Simulation summary

- Cl substituting for Al at the coincidence interface of Al-terminated θ-CuAl2(001) with two sheets of graphene, substituting on the most open Al site, one solute atom per 1.08 nm², matched at 3:20 surface cells, rotated by 15°, graphene strained by 3.5% and -0.4%: r²SCAN+rVV10 (remark: not checked against measurements; an idealized interface, with no sites tried inside the graphene; the solute relaxes over 1 Å off that site) segregation energy from a substitutional site in bulk CuAl2 (negative if bound) -2.18 eV
- NiAl in Pm-3m, [1-10]-oriented step edge on the (110) face, unreconstructed single-layer step, vicinal (2 2 -1) surface, terrace width 5.7 Å, second most stable edge termination in PBEsol at mid-range chemical potentials, lowest-coordinated atom Ni (CN 7), deficit of 0.5 Al atoms per period relative to bulk and terraces, for the Ni atom with CN 7 (cutoff 2.98 Å): PBEsol outward displacement from the bulk site (normal to the vicinal surface) -0.27 Å, mean change in its bond lengths from the bulk -5.6 %, centre of its occupied d states (relative to the Fermi level) -1.57 eV